Computed values

compound & symmetry & method & remark & incompressibility [GPa] \\
\hline
hexagonal Mg3Y3Ir2Au & P-62m & MACE-MPA-0 (machine-learned potential) & - & 85 \\
hexagonal Ta2NiAl3 & P63/mmc & EAM (force field) & doubtful: it relaxed to a cell whose proportions differ from the given one's by over 8% & 123 \\
monoclinic Sb4SeSTe4 & Pm & PET-OMat-S+D3(BJ) (machine-learned potential) & - & 36 \\
tetragonal Fe2Co2Pd & I4/mmm & DFT (r2SCAN) & - & 187 \\